Relaxed structures from a DFT study of Pd on Ga's site in Ga3AlAs4 (P-43m)

They can include metastable forms and reference structures, such as a clean host or a free molecule. Learned potentials proposed many of the starting structures, and made any amorphous part.

A periodic cell (Al6As24Ga17Pd, charge -1), relaxed in r2SCAN:
48
Lattice="-5.6712 -5.6712 5.6712 -5.6712 5.6712 5.6712 -5.6712 0 -11.3425" pbc="T T T"
As -7.067 -1.352 -9.9
Ga -8.484 0.1 -8.477
As -9.865 -1.402 -7.088
As -7.155 1.573 -7.022
Ga -8.394 -2.856 -5.753
Al -5.69 0.091 -5.697
Al -11.319 -5.579 -5.645
Al -11.368 -0.093 -5.639
Ga -8.617 2.819 -5.592
As -9.856 -4.098 -4.317
As -7.052 -1.405 -4.287
As -9.98 1.349 -4.2
Ga -14.141 -0.099 -2.868
Ga -5.72 2.833 -2.87
Pd -11.341 -2.87 -2.835
Ga -8.537 -0.101 -2.808
Ga -2.833 -0.016 -2.835
Ga -11.339 2.845 -2.836
As -12.698 1.351 -1.472
As -7.065 -4.237 -1.4
As -9.871 -1.577 -1.356
As -4.243 -1.423 -1.4
As -7.116 1.397 -1.436
As -9.941 4.319 -1.44
Al -11.312 -0.091 -0.031
Al -5.679 0.007 0.003
Ga -8.528 2.855 -0.039
Ga -8.429 -2.837 0.086
As -9.911 -4.252 1.435
As -12.815 -1.403 1.417
As -9.925 1.405 1.385
As -4.275 1.436 1.401
As -7.095 4.246 1.403
As -7.033 -1.408 1.47
Ga -8.506 0.012 2.835
Ga -14.195 0.098 2.806
Ga -11.325 2.838 2.824
Ga -5.617 -2.838 2.867
Ga -5.686 2.838 2.851
As -7.096 -4.25 4.236
As -9.978 -1.408 4.203
As -7.086 1.403 4.288
As -4.287 4.269 4.285
Ga -8.582 -2.838 5.584
Al -11.332 0.007 5.67
Ga -8.481 2.857 5.709
As -7.14 -1.58 7.029
As -9.892 1.398 7.106

A periodic cell (Al6As24Ga17Pd, charge -1, atomic moments summing to 1.3 μB), relaxed in r2SCAN:
48
Lattice="-5.6712 -5.6712 5.6712 -5.6712 5.6712 5.6712 -5.6712 0 -11.3425" pbc="T T T"
As -7.079 -1.379 -9.911
Ga -8.511 0.022 -8.466
As -9.926 -1.428 -7.079
As -9.931 4.258 -7.078
As -7.172 1.457 -7.024
Al -11.311 -5.633 -5.657
Ga -8.45 -2.856 -5.716
Al -5.699 0.038 -5.684
Al -11.346 -0.03 -5.639
Ga -8.559 2.817 -5.627
As -9.837 -4.216 -4.316
As -7.079 -1.415 -4.265
As -12.728 -1.461 -4.21
As -9.95 1.407 -4.219
Pd -11.341 -2.991 -2.838
Ga -5.676 -2.832 -2.839
Ga -14.161 -0.028 -2.849
Ga -8.521 -0.032 -2.825
Ga -2.832 0.006 -2.836
Ga -11.341 2.846 -2.836
As -9.956 -1.462 -1.46
As -12.728 1.407 -1.452
As -4.251 -1.415 -1.414
As -7.093 1.422 -1.43
As -9.932 4.291 -1.43
Ga -8.516 -2.82 -0.024
Al -11.335 -0.03 -0.03
Al -5.675 0.011 -0.001
Ga -8.518 2.853 -0.019
As -9.915 -4.251 1.41
As -12.755 -1.428 1.411
As -7.092 -1.41 1.415
As -9.93 1.417 1.402
As -4.255 1.415 1.416
As -7.086 4.254 1.416
Ga -11.332 -2.833 2.827
Ga -5.676 -2.831 2.845
Ga -14.17 0.021 2.796
Ga -8.505 0.016 2.836
Ga -5.66 2.838 2.839
As -7.092 -4.249 4.261
As -9.919 -1.409 4.258
As -12.753 1.415 4.255
As -7.079 1.416 4.27
Ga -8.493 -2.819 5.693
Al -11.336 0.012 5.674
Ga -8.492 2.853 5.689
As -9.917 1.424 7.1

A periodic cell (Al6As24Ga17Pd, charge +1, atomic moments summing to 1.3 μB), relaxed in r2SCAN:
48
Lattice="-5.6712 -5.6712 5.6712 -5.6712 5.6712 5.6712 -5.6712 0 -11.3425" pbc="T T T"
As -7.081 -1.395 -9.916
As -9.893 -1.405 -7.097
As -7.133 1.493 -7.054
Ga -8.44 -2.812 -5.725
Al -11.325 -0.034 -5.666
Al -5.634 0.049 -5.684
Ga -8.571 2.861 -5.62
As -9.885 -4.173 -4.279
As -7.057 -1.403 -4.284
As -9.948 1.388 -4.229
Ga -8.5 -0.038 -2.861
Pd -11.344 -2.831 -2.83
Ga -14.18 -0.037 -2.815
Ga -2.831 -0.021 -2.837
Ga -11.34 2.849 -2.835
Ga -5.696 2.83 -2.84
As -9.887 -1.488 -1.381
As -4.245 -1.425 -1.412
As -12.734 1.391 -1.442
As -7.108 1.397 -1.426
As -9.927 4.276 -1.426
Al -11.357 -0.032 -0.004
Al -5.678 -0.01 -0.007
Ga -8.507 2.84 -0.017
Ga -8.447 -2.871 0.051
As -9.912 -4.244 1.439
As -12.789 -1.404 1.43
As -7.068 -1.413 1.438
As -9.913 1.402 1.392
As -4.283 1.422 1.411
As -7.088 4.243 1.412
Ga -5.64 -2.841 2.835
Ga -8.504 0.001 2.834
Ga -2.826 0.043 2.81
Ga -11.32 2.832 2.822
Ga -14.182 0.044 2.861
Ga -5.689 2.833 2.852
As -7.095 -4.242 4.232
As -9.941 -1.413 4.232
As -12.727 1.423 4.263
As -7.093 1.4 4.279
As -4.284 4.271 4.285
Ga -8.562 -2.873 5.619
Al -5.704 -5.62 5.685
Al -11.331 -0.01 5.678
Ga -8.498 2.84 5.685
As -7.128 -1.491 7.058
As -9.9 1.399 7.093

A periodic cell (Al6As24Ga17Pd, charge +3), relaxed in r2SCAN:
48
Lattice="-5.6712 -5.6712 5.6712 -5.6712 5.6712 5.6712 -5.6712 0 -11.3425" pbc="T T T"
As -7.13 1.441 -7.093
Ga -8.487 -2.775 -5.704
Al -11.308 0.008 -5.681
Al -5.609 0.021 -5.679
Ga -8.547 2.895 -5.639
As -7.079 -1.397 -4.277
As -9.926 -4.209 -4.224
As -9.94 1.42 -4.249
Ga -8.479 0.025 -2.895
Pd -11.361 -2.823 -2.818
Ga -14.218 0.017 -2.772
Ga -2.849 -0.02 -2.839
Ga -5.677 2.834 -2.818
Ga -11.353 2.857 -2.833
As -9.916 -1.438 -1.43
As -4.261 -1.421 -1.423
As -12.767 1.425 -1.414
As -7.107 1.412 -1.416
As -9.923 4.246 -1.411
Ga -8.476 -2.894 0.025
Al -11.395 0.009 0.011
Al -5.686 -0.016 -0.017
Al -0.086 0.024 0.013
Ga -8.498 2.828 0.01
As -9.927 -4.237 1.436
As -12.773 -1.406 1.435
As -7.101 -1.409 1.41
As -1.442 -1.428 1.414
As -9.909 1.397 1.401
As -4.295 1.424 1.416
As -7.095 4.249 1.429
Ga -5.676 -2.85 2.812
Ga -8.515 -0.017 2.834
Ga -2.856 -0.002 2.772
Ga -11.329 2.828 2.812
Ga -14.175 0 2.904
Ga -5.7 2.828 2.857
As -7.105 -4.242 4.231
As -4.267 -1.412 4.24
As -9.928 -1.408 4.26
As -12.73 1.424 4.256
As -7.113 1.393 4.269
As -4.29 4.277 4.286
Ga -8.548 -2.893 5.64
Al -11.347 -0.019 5.688
Ga -8.531 2.82 5.658
As -7.111 -1.443 7.108
As -9.92 1.403 7.083

A periodic cell (Al6As24Ga17Pd, charge -3), relaxed in r2SCAN:
48
Lattice="-5.6712 -5.6712 5.6712 -5.6712 5.6712 5.6712 -5.6712 0 -11.3425" pbc="T T T"
Ga -8.501 -0.014 -8.426
As -9.948 -1.453 -7.056
As -7.059 1.407 -7.119
Al -5.753 -0.022 -5.683
Ga -8.492 2.739 -5.726
Ga -8.541 -2.93 -5.639
As -9.939 1.396 -4.255
As -4.267 1.396 -4.283
As -9.968 -4.267 -4.244
As -12.738 -1.44 -4.25
As -7.126 -1.446 -4.233
Pd -11.347 -2.851 -2.849
Ga -5.712 -2.843 -2.819
Ga -8.55 -0.029 -2.778
Ga -2.851 0.007 -2.843
Ga -11.354 2.797 -2.849
As -7.138 -4.267 -1.426
As -9.963 -1.442 -1.437
As -4.277 -1.412 -1.414
As -12.762 1.397 -1.436
As -7.076 1.439 -1.427
As -9.947 4.256 -1.437
Ga -8.548 -2.777 -0.027
Al -16.953 -0.022 -0.005
Al -11.308 -0.024 -0.035
Al -5.678 0.021 0.015
Ga -8.528 2.847 -0.021
As -12.758 -1.456 1.365
As -7.088 -1.412 1.436
As -1.419 -1.411 1.418
As -9.951 1.44 1.422
As -4.223 1.404 1.408
As -7.093 4.262 1.4
Ga -14.204 -0.017 2.738
Ga -11.343 -2.831 2.793
Ga -8.519 0.025 2.828
Ga -5.655 2.828 2.797
Ga -5.69 -2.836 2.861
As -9.945 -1.411 4.225
As -7.085 1.441 4.232
As -4.24 4.223 4.214
As -7.098 -4.278 4.266
Al -11.361 0.02 5.643
Ga -8.481 -2.776 5.682
Al -5.725 -0.023 5.689
Ga -8.508 2.848 5.674
As -9.957 1.436 7.079
Ga -8.483 -0.029 8.433

A periodic cell (Al6As24Ga17Pd, charge -2, atomic moments summing to 0.7 μB), relaxed in r2SCAN:
48
Lattice="-5.6712 -5.6712 5.6712 -5.6712 5.6712 5.6712 -5.6712 0 -11.3425" pbc="T T T"
As -7.073 -1.371 -9.91
Ga -8.491 0.051 -8.451
As -9.897 -1.422 -7.068
As -7.103 1.489 -7.069
Al -11.298 -5.627 -5.663
Ga -8.459 -2.896 -5.697
Al -5.714 0.043 -5.689
Ga -8.554 2.773 -5.658
As -9.907 -4.181 -4.283
As -7.085 -1.418 -4.265
As -9.957 1.375 -4.219
Pd -11.34 -2.833 -2.842
Ga -5.68 -2.822 -2.833
Ga -8.537 -0.066 -2.788
Ga -2.837 0.009 -2.84
Ga -11.342 2.832 -2.84
As -12.727 1.375 -1.462
As -7.092 -4.244 -1.415
As -9.905 -1.496 -1.379
As -4.252 -1.408 -1.407
As -7.093 1.425 -1.432
As -9.938 4.298 -1.44
Ga -8.477 -2.803 0.032
Al -11.307 -0.046 -0.029
Al -5.674 0.021 0.008
Ga -8.525 2.858 -0.03
As -9.923 -4.249 1.415
As -12.787 -1.424 1.387
As -9.934 1.434 1.408
As -4.25 1.428 1.407
As -7.092 4.261 1.403
As -7.055 -1.403 1.453
Ga -11.368 -2.82 2.8
Ga -14.192 0.05 2.77
Ga -8.507 0.026 2.831
Ga -5.667 2.845 2.827
Ga -5.647 -2.823 2.864
As -7.093 -4.251 4.249
As -9.959 -1.399 4.213
As -7.081 1.432 4.26
As -4.258 4.252 4.255
Ga -8.538 -2.803 5.629
Al -11.343 0.019 5.659
Al -5.706 -0.049 5.694
Ga -8.488 2.861 5.695
As -7.11 -1.497 7.043
As -9.922 1.426 7.093
Ga -8.478 -0.064 8.447

A periodic cell (Al6As24Ga17Pd, atomic moments summing to 0.7 μB), relaxed in r2SCAN:
48
Lattice="-5.6712 -5.6712 5.6712 -5.6712 5.6712 5.6712 -5.6712 0 -11.3425" pbc="T T T"
As -7.071 -1.353 -9.902
Ga -8.503 0.083 -8.493
As -9.892 -1.403 -7.102
As -9.955 4.274 -7.055
As -7.208 1.544 -6.978
Ga -8.386 -2.817 -5.782
Al -11.338 -5.588 -5.658
Al -5.673 0.083 -5.684
Al -11.337 -0.066 -5.638
Ga -8.623 2.86 -5.565
As -9.8 -4.131 -4.364
As -7.059 -1.398 -4.287
As -12.736 -1.547 -4.229
As -9.974 1.382 -4.203
Pd -11.338 -3.073 -2.836
Ga -14.147 -0.072 -2.836
Ga -8.535 -0.071 -2.838
Ga -2.832 -0.01 -2.836
Ga -5.698 2.832 -2.835
Ga -11.34 2.858 -2.835
As -12.705 1.381 -1.471
As -9.947 -1.545 -1.437
As -4.246 -1.423 -1.411
As -7.126 1.396 -1.432
As -9.938 4.319 -1.439
Ga -8.476 -2.849 0.024
Al -11.344 -0.064 -0.032
Al -5.683 0.002 -0.008
Ga -8.526 2.857 -0.03
As -9.912 -4.239 1.437
As -12.789 -1.402 1.434
As -7.075 -1.41 1.429
As -9.924 1.398 1.379
As -4.281 1.431 1.405
As -7.091 4.245 1.413
Ga -5.64 -2.838 2.834
Ga -8.505 0.011 2.836
Ga -14.175 0.082 2.824
Ga -11.326 2.838 2.815
Ga -5.683 2.836 2.858
As -7.095 -4.238 4.234
As -9.936 -1.41 4.243
As -12.727 1.431 4.267
As -7.085 1.396 4.295
Ga -8.533 -2.848 5.645
Al -11.328 0.002 5.681
Ga -8.484 2.858 5.699
As -9.883 1.398 7.103

A periodic cell (Al6As24Ga17Pd, atomic moments summing to 1.9 μB), relaxed in r2SCAN:
48
Lattice="-5.6712 -5.6712 5.6712 -5.6712 5.6712 5.6712 -5.6712 0 -11.3425" pbc="T T T"
As -9.929 -1.425 -7.082
As -7.102 1.4 -7.077
Ga -8.502 -2.838 -5.67
Al -11.335 0 -5.669
Al -5.659 -0.002 -5.672
Ga -8.51 2.831 -5.672
As -9.917 -4.261 -4.256
As -7.086 -1.417 -4.255
As -9.927 1.417 -4.249
Pd -11.345 -2.843 -2.828
Ga -5.671 -2.836 -2.833
Ga -14.177 0.004 -2.832
Ga -8.499 0.005 -2.842
Ga -2.834 -0.001 -2.836
Ga -11.341 2.839 -2.834
As -15.594 -1.414 -1.414
As -9.914 -1.412 -1.415
As -4.253 -1.416 -1.417
As -12.755 1.419 -1.418
As -7.08 1.422 -1.42
As -9.917 4.255 -1.418
Ga -8.5 -2.834 -0.001
Al -11.346 -0.001 -0.002
Al -5.67 0.001 -0.001
Al -0.009 0 0.003
Ga -8.501 2.836 -0.004
As -9.917 -4.254 1.414
As -12.754 -1.424 1.412
As -7.086 -1.41 1.421
As -1.421 -1.418 1.42
As -9.922 1.42 1.414
As -4.253 1.415 1.414
As -7.085 4.254 1.418
Ga -11.331 -2.835 2.83
Ga -5.675 -2.838 2.839
Ga -14.172 -0.001 2.833
Ga -8.504 0.007 2.835
Ga -2.838 -0.005 2.837
Ga -5.665 2.836 2.833
As -9.923 -1.408 4.25
As -7.091 -4.254 4.256
As -12.754 1.415 4.257
As -7.085 1.42 4.255
Ga -8.508 -2.833 5.669
Al -11.341 0 5.673
Ga -8.507 2.836 5.671
As -7.093 -1.414 7.086
As -9.926 1.421 7.089

A periodic cell (Al6As24Ga17Pd, charge +2, atomic moments summing to 0.6 μB), relaxed in r2SCAN:
48
Lattice="-5.6712 -5.6712 5.6712 -5.6712 5.6712 5.6712 -5.6712 0 -11.3425" pbc="T T T"
As -7.081 -1.4 -9.921
As -7.166 1.476 -7.055
As -9.944 4.273 -7.055
Ga -8.434 -2.802 -5.741
Al -11.299 -0.023 -5.661
Al -5.621 0.038 -5.693
Ga -8.561 2.878 -5.613
As -9.839 -4.189 -4.283
As -7.062 -1.403 -4.292
As -12.756 -1.468 -4.212
As -9.94 1.411 -4.237
Ga -8.479 -0.004 -2.891
Pd -11.339 -2.917 -2.833
Ga -14.194 -0.006 -2.792
Ga -2.822 -0.025 -2.842
Ga -5.658 2.823 -2.825
Ga -11.335 2.855 -2.838
As -9.92 -1.467 -1.458
As -4.243 -1.43 -1.427
As -12.73 1.408 -1.443
As -7.099 1.403 -1.429
As -9.914 4.271 -1.43
Ga -8.473 -2.897 0.007
Al -11.369 -0.022 -0.014
Al -5.673 -0.016 -0.021
Ga -8.496 2.836 -0.014
As -9.908 -4.253 1.43
As -12.754 -1.417 1.429
As -7.089 -1.418 1.401
As -9.9 1.389 1.385
As -4.284 1.414 1.412
As -7.077 4.238 1.418
Ga -5.658 -2.849 2.813
Ga -8.495 -0.012 2.829
Ga -2.845 0.013 2.796
Ga -11.316 2.828 2.804
Ga -14.148 0.013 2.868
Ga -5.678 2.829 2.859
As -7.087 -4.245 4.234
As -4.243 -1.418 4.242
As -9.907 -1.413 4.259
As -12.713 1.418 4.251
As -7.088 1.387 4.278
Al -5.706 -5.627 5.686
Ga -8.526 -2.893 5.654
Al -11.326 -0.014 5.683
Ga -8.494 2.836 5.669
As -9.895 1.405 7.083

A periodic cell (Al12As48Ga35Pd, charge -2, atomic moments summing to 0.7 μB), relaxed in r2SCAN:
96
Lattice="5.6712 11.3425 5.6712 5.6712 5.6712 -11.3425 -5.6712 11.3425 -5.6712" pbc="T T T"
As 1.374 18.357 -15.582
Ga 2.834 11.342 -14.177
Ga 0.004 14.187 -14.18
As 1.426 15.602 -12.765
As 4.227 18.417 -12.756
Ga 2.823 14.165 -11.355
Al -0.012 17.019 -11.359
Ga 2.854 8.559 -11.327
Al 5.618 11.305 -11.314
Al 5.651 17.002 -11.348
Ga 2.817 19.892 -11.349
Al 5.673 22.677 -11.335
As 4.247 9.904 -9.908
As 7.075 12.724 -9.916
As 1.394 12.767 -9.929
As -1.426 15.601 -9.919
As 4.247 15.579 -9.923
As 1.421 18.422 -9.932
As 7.076 18.413 -9.924
As 4.262 21.264 -9.912
Ga 2.851 11.327 -8.568
Ga 2.877 5.694 -8.479
Ga 0.024 8.489 -8.513
Pd 5.721 8.528 -8.544
Ga -0.022 14.165 -8.517
Ga 5.669 14.15 -8.5
Ga 2.825 16.998 -8.505
Ga 8.516 17.011 -8.49
Ga -0.009 19.828 -8.515
Ga 5.669 19.852 -8.503
Ga 2.84 22.688 -8.505
Ga 8.463 11.296 -8.442
As 4.337 7.104 -7.14
As 1.443 9.919 -7.107
As -1.416 12.742 -7.08
As 4.255 12.729 -7.087
As 1.406 15.574 -7.089
As 7.091 15.583 -7.086
As 4.262 18.41 -7.088
As 9.929 18.422 -7.065
As 1.414 21.256 -7.094
As 7.079 21.264 -7.104
As 4.256 24.106 -7.085
As 7.056 9.909 -7.046
Ga 2.832 2.834 -5.665
Al 0.007 5.661 -5.656
Ga 2.89 8.464 -5.723
Al 0.017 11.309 -5.689
Al 5.713 11.335 -5.661
Ga 2.844 14.15 -5.679
Ga 8.519 14.166 -5.657
Al -0.029 16.963 -5.662
Al 5.688 17.003 -5.659
Ga 2.831 19.824 -5.679
Al 5.673 22.678 -5.68
Ga -2.884 14.098 -5.624
As 1.44 7.079 -4.26
As -1.391 9.902 -4.269
As 4.259 9.921 -4.263
As 1.415 12.743 -4.256
As 4.258 15.581 -4.254
As 9.928 15.601 -4.262
As 1.404 18.393 -4.274
As 7.111 18.424 -4.265
As 4.259 21.248 -4.268
As 7.079 12.777 -4.231
As -1.456 15.569 -4.235
Ga 0.01 8.485 -2.854
Ga -2.84 11.329 -2.888
Ga 2.815 5.643 -2.818
Ga 2.837 11.313 -2.836
Ga -0.019 14.149 -2.83
Ga 5.678 14.18 -2.807
Ga 2.838 16.992 -2.838
Ga 0.004 19.812 -2.845
Ga 2.85 22.665 -2.842
As 1.423 21.235 -1.457
As 1.402 4.233 -1.387
As -1.404 7.085 -1.424
As 4.247 7.068 -1.406
As 1.409 9.909 -1.411
As 4.25 12.743 -1.411
As 1.411 15.581 -1.419
As 7.09 15.607 -1.409
As -1.412 18.419 -1.417
As 4.265 18.411 -1.424
Ga 2.819 8.476 0.018
Al 5.671 11.322 0.005
Ga 2.83 14.159 0.009
Ga 2.848 19.84 -0.015
Al 0.04 22.652 -0.013
As 4.25 9.909 1.421
As 7.085 12.747 1.416
As 4.252 15.586 1.421
As 1.421 18.433 1.408
Ga 5.668 14.158 2.855

A periodic cell (Al12As48Ga35Pd, atomic moments summing to 0.7 μB), relaxed in r2SCAN with forces of up to 0.15 eV/Å left:
96
Lattice="5.6712 11.3425 5.6712 5.6712 5.6712 -11.3425 -5.6712 11.3425 -5.6712" pbc="T T T"
As 1.351 18.412 -15.587
Ga 0.005 14.184 -14.177
Ga 2.814 17.039 -14.195
As 1.426 15.598 -12.762
As 4.24 18.436 -12.756
As 4.221 24.076 -12.759
Ga 2.844 8.542 -11.376
Al 5.63 11.367 -11.373
Ga 2.837 14.18 -11.346
Al 0.04 16.983 -11.295
Al 5.656 17.018 -11.341
Ga 2.836 19.849 -11.311
Al 5.66 22.68 -11.343
As 4.26 9.926 -9.983
As 7.062 12.743 -9.925
As 1.414 12.76 -9.926
As -1.427 15.587 -9.912
As 4.249 15.599 -9.917
As 1.43 18.425 -9.89
As 7.079 18.436 -9.931
As 4.257 21.273 -9.912
Ga 2.895 5.722 -8.512
Ga 0.011 8.504 -8.512
Pd 5.634 8.535 -8.515
Ga 2.869 11.335 -8.542
Ga 8.442 11.296 -8.491
Ga -0.008 14.169 -8.498
Ga 5.669 14.178 -8.5
Ga 2.842 17.007 -8.475
Ga -0.003 19.845 -8.499
Ga 5.669 19.853 -8.506
Ga 2.837 22.689 -8.504
As 1.44 9.933 -7.112
As -1.438 12.743 -7.078
As 4.26 12.75 -7.087
As 1.407 15.588 -7.078
As 7.089 15.601 -7.087
As 4.269 18.433 -7.072
As 1.415 21.271 -7.088
As 7.078 21.28 -7.113
As 4.261 24.105 -7.089
As 4.353 7.079 -7.031
As 7.042 9.854 -7.027
Al 0.01 5.681 -5.678
Ga -2.836 8.511 -5.676
Ga 2.876 8.537 -5.685
Al 0.014 11.341 -5.679
Al 5.678 11.348 -5.653
Ga -2.879 14.177 -5.663
Ga 2.84 14.174 -5.67
Ga 8.502 14.177 -5.667
Al -0.024 16.997 -5.665
Al 5.693 17.019 -5.656
Ga 2.83 19.843 -5.67
Al 5.676 22.683 -5.677
As 1.436 7.099 -4.27
As -1.421 9.947 -4.274
As 1.415 12.767 -4.254
As 4.259 15.604 -4.253
As 9.929 15.598 -4.263
As 1.404 18.417 -4.262
As 7.118 18.455 -4.26
As 4.259 21.266 -4.261
As 4.255 9.947 -4.232
As 7.087 12.773 -4.243
As -1.452 15.586 -4.241
Ga 0.004 8.542 -2.86
Ga 2.833 5.675 -2.834
Ga 2.834 11.363 -2.815
Ga -0.011 14.173 -2.827
Ga 5.685 14.201 -2.83
Ga 2.835 17.015 -2.833
Ga -0.022 19.819 -2.844
Ga 2.829 22.671 -2.847
As -1.412 7.121 -1.456
As 1.394 4.264 -1.42
As 4.242 7.089 -1.407
As 1.413 9.934 -1.41
As 4.266 12.78 -1.407
As 1.411 15.602 -1.42
As 7.119 15.634 -1.422
As 4.257 18.436 -1.42
As 1.403 21.249 -1.437
Ga 2.821 8.499 0.013
Al 5.67 11.337 0.001
Ga 2.832 14.187 0.006
Ga 8.509 14.178 -0.008
As 4.248 9.921 1.415
As 7.088 12.761 1.407
As 4.259 15.61 1.412
As 1.408 18.437 1.403
Ga 2.829 11.342 2.828
Ga 5.668 14.174 2.828
Ga 2.832 17.025 2.826
As 4.247 12.761 4.238
Al 5.66 11.33 5.643

A periodic cell (Al12As48Ga35Pd, charge -1, atomic moments summing to 1.3 μB), relaxed in r2SCAN:
96
Lattice="5.6712 11.3425 5.6712 5.6712 5.6712 -11.3425 -5.6712 11.3425 -5.6712" pbc="T T T"
As 1.418 18.446 -15.532
Ga 2.832 11.363 -14.179
Ga 0.002 14.206 -14.174
Ga 2.817 22.661 -14.147
As 1.423 15.62 -12.757
Ga 2.818 8.563 -11.352
Al -0.01 11.365 -11.35
Al 5.686 5.716 -11.309
Al 5.624 11.348 -11.347
Ga 2.829 14.193 -11.348
Al -0.005 17.03 -11.342
Ga 2.853 19.865 -11.335
As 4.202 9.968 -9.967
As 7.076 12.737 -9.92
As 1.388 12.795 -9.934
As -1.424 15.615 -9.918
As 4.26 15.601 -9.923
As 1.429 18.433 -9.923
As 7.091 18.436 -9.92
As 4.263 21.285 -9.92
Ga 2.816 11.353 -8.555
Ga 2.857 5.709 -8.487
Ga 0.007 8.515 -8.511
Pd 5.636 8.577 -8.544
Ga -2.831 11.356 -8.501
Ga -0.017 14.196 -8.506
Ga 5.673 14.17 -8.504
Ga 2.837 17.016 -8.501
Ga 5.666 19.865 -8.512
Ga 2.832 22.7 -8.508
As 4.304 7.103 -7.096
As 1.426 9.934 -7.096
As 7.102 9.869 -7.078
As 4.253 12.74 -7.102
As -1.416 12.772 -7.08
As 1.416 15.598 -7.083
As 7.087 15.604 -7.086
As 4.259 18.437 -7.085
As 9.917 18.45 -7.071
As 1.412 21.278 -7.086
As 7.061 21.29 -7.11
As 4.244 24.126 -7.091
Ga 2.83 2.857 -5.667
Al -0.001 5.684 -5.667
Ga -2.83 8.529 -5.672
Ga 2.859 8.493 -5.7
Al 0.01 11.347 -5.683
Al 5.691 11.315 -5.699
Ga 2.841 14.166 -5.681
Ga 8.513 14.191 -5.664
Al 0 17.014 -5.664
Al 5.678 17.024 -5.663
Ga 2.836 19.857 -5.672
Ga -2.855 14.162 -5.638
As 1.423 7.098 -4.259
As -1.395 9.935 -4.264
As 4.258 9.927 -4.263
As 1.419 12.761 -4.251
As 7.08 12.763 -4.263
As 4.252 15.599 -4.262
As 9.925 15.621 -4.252
As 1.415 18.439 -4.252
As 7.097 18.446 -4.261
As 4.254 21.282 -4.258
As -1.419 15.603 -4.25
Ga 0 2.845 -2.819
Ga 2.82 5.673 -2.826
Ga 0.008 8.518 -2.849
Ga 5.673 8.507 -2.841
Ga 2.841 11.338 -2.836
Ga -2.822 11.353 -2.848
Ga -0.001 14.182 -2.83
Ga 5.673 14.186 -2.837
Ga 2.84 17.02 -2.835
Ga 0.005 19.866 -2.826
As 1.411 4.261 -1.394
As -1.418 7.121 -1.436
As 4.256 7.087 -1.415
As 1.424 9.922 -1.411
As -1.404 12.757 -1.406
As 4.254 12.766 -1.417
As 1.418 15.608 -1.413
As 7.083 15.615 -1.419
As -1.416 18.443 -1.417
As 4.254 18.443 -1.417
As 1.413 21.296 -1.406
Ga 2.829 8.489 0.013
Al 0.01 11.343 0.003
Al 5.669 11.352 0.005
Ga 2.838 14.187 0.006
Al 0.003 17.032 0.002
As 4.252 9.929 1.416
As 7.085 12.771 1.421
As 4.255 15.609 1.422
As 1.417 18.455 1.413
Ga 2.845 11.353 2.845

A periodic cell (Al12As48Ga35Pd, charge +1, atomic moments summing to 1.3 μB), relaxed in r2SCAN with forces of up to 0.11 eV/Å left:
96
Lattice="5.6712 11.3425 5.6712 5.6712 5.6712 -11.3425 -5.6712 11.3425 -5.6712" pbc="T T T"
As 1.404 18.421 -15.602
Ga 0 14.177 -14.178
Ga 2.829 17.013 -14.168
As 4.248 12.766 -12.762
As 1.415 15.591 -12.757
As 4.251 24.102 -12.753
Ga 2.846 8.498 -11.336
Al -0.004 11.344 -11.338
Ga 2.843 14.187 -11.333
Al 0.017 17.012 -11.335
Al 5.67 17.02 -11.337
Ga 2.828 19.84 -11.34
As 4.271 9.941 -9.922
As 1.422 12.759 -9.929
As 7.089 12.767 -9.921
As -1.416 15.595 -9.925
As 4.257 15.606 -9.918
As 1.414 18.433 -9.914
As 4.251 21.276 -9.922
Ga -0.005 8.511 -8.506
Pd 5.677 8.509 -8.509
Ga 2.836 11.35 -8.49
Ga 0.003 14.182 -8.498
Ga 5.673 14.185 -8.5
Ga 2.836 17.014 -8.496
Ga 5.674 19.844 -8.501
Ga 2.833 22.686 -8.497
As 4.268 7.088 -7.096
As 1.411 9.929 -7.084
As 7.075 9.937 -7.086
As -1.424 12.752 -7.088
As 4.253 12.769 -7.084
As 1.412 15.599 -7.081
As 7.087 15.605 -7.084
As 4.253 18.436 -7.081
As 1.411 21.269 -7.085
As 7.096 21.279 -7.082
As 4.254 24.108 -7.084
Ga 2.832 2.839 -5.67
Al 0.003 5.681 -5.676
Ga -2.836 8.508 -5.674
Ga 2.843 8.528 -5.674
Al -0.002 11.351 -5.663
Al 5.656 11.355 -5.659
Ga -2.843 14.191 -5.674
Ga 2.83 14.182 -5.664
Ga 8.5 14.178 -5.674
Al -0.008 17.015 -5.668
Al 5.669 17.016 -5.669
Al 11.326 17.003 -5.685
Ga 2.828 19.851 -5.669
As 1.423 7.091 -4.259
As -1.418 9.925 -4.255
As -1.421 15.591 -4.253
As 4.252 15.602 -4.255
As 9.924 15.592 -4.257
As 1.414 18.426 -4.254
As 7.086 18.436 -4.25
As 4.25 21.27 -4.255
As 4.25 9.931 -4.248
As 1.414 12.762 -4.25
As 7.092 12.762 -4.249
Ga 8.509 17.013 -2.851
Ga 0.002 2.843 -2.842
Ga -2.831 5.674 -2.841
Ga 2.842 5.68 -2.837
Ga 0.011 8.519 -2.829
Ga 5.666 8.51 -2.831
Ga 2.834 11.353 -2.829
Ga 0.001 14.182 -2.829
Ga 5.664 14.181 -2.84
Ga 2.834 17.016 -2.832
Ga -0.006 19.844 -2.845
Ga 2.828 22.688 -2.843
As 1.417 4.259 -1.422
As 4.251 7.089 -1.412
As 1.417 9.935 -1.41
As -1.419 12.762 -1.419
As 4.255 12.765 -1.412
As 1.417 15.601 -1.415
As 7.088 15.599 -1.417
As 4.254 18.434 -1.418
As 1.415 21.264 -1.423
Al 0.019 5.689 -0.009
Ga 2.838 8.512 0
Al 5.67 11.346 -0.002
Ga 2.839 14.188 0
Al 0.001 17.014 0
As 4.255 9.929 1.415
As 1.42 12.767 1.416
As 7.083 12.763 1.414
As 4.261 15.605 1.412
As 1.417 18.434 1.416
Ga 2.836 5.674 2.824
Ga 2.833 11.34 2.831
As 4.256 12.765 4.245
